H at the (10-12)[1-210] symmetric tilt grain boundary in hcp Ru (one solute atom per 0.69 nm²) was studied in DFT-r2SCAN (remark: only its sign was checked against measurements), where its solute-induced change in the work of separation per solute atom in the Rice-Wang model, solute staying where cleavage leaves it (negative = embrittling) equals -0.73 eV and its W$_{sep}$(segregated) − W$_{sep}$(clean), as-cleaved solute position equals -0.17 J m⁻². A pair made of an O atom occupying a N lattice site and an O atom occupying a N lattice site in beta-silicon nitride (most stable configuration of each charge state) was studied in DFT-HSE06 (remark: the pair may not be bound; its two charges lie on unlike sites or axes; not checked against measurements), where its (2+/0) charge transition level above the VBM equals 3.09 eV, its d(E$_T$ − E$_V$)/dp, +2/0 level equals 29 meV/GPa and its pressure dependence of the (+2/0) level depth below E$_C$, d(E$_C$ − E$_T$)/dP equals -15 meV/GPa. Within r2SCAN ΔSCF on r2SCAN+rVV10 geometries, a Cl atom (bonded to Zr, and to Zn of the surface) of intact adsorbed ZrCl4 on clean amorphous InGaZnO$_4$ surface (adsorbate coverage of 0.86 per nm²) (remark: its lab check passed, but had no case like this; one small patch, and a learned potential made the glass) is found to have a BE(Cl 2p3/2) relative to E$_{vac}$ of the surface prior to adsorption (single-line experimental calibration) of 204.96 eV. Within transition-state theory on HSE06-D3(BJ)//r2SCAN+rVV10 with a ωB97M-V cluster correction, the etch step (*O)2SiF2 + CHF3(g) → (*O)SiF3 + *OCHF2 (CHF3 breaking the Si-O back bond; once the site has reacted with 1 HF) on F-terminated α-cristobalite SiO$_2$(101) (4.9 F nm⁻²) (1.63 nm² slab model) (remark: r2SCAN+rVV10 missed its lab check on barriers) is found to have a common logarithm of the rate in s⁻¹ per empty site for crossing the barrier from the gas at 1 Torr and 25 °C of -43.6, a common logarithm of the rate in s⁻¹ per empty site for crossing the barrier from the gas at 1 Torr and 250 °C of -24.3, a common logarithm of the rate in s⁻¹ per empty site for crossing the barrier from the gas at 1 Torr and 600 °C of -13.8, a base-10 logarithm of the first-order rate constant in s⁻¹ for reaction of the adsorbed reactant at 25 °C of -35.8 and a base-10 logarithm of the first-order rate constant in s⁻¹ for reaction of the adsorbed reactant at 250 °C of -15.5.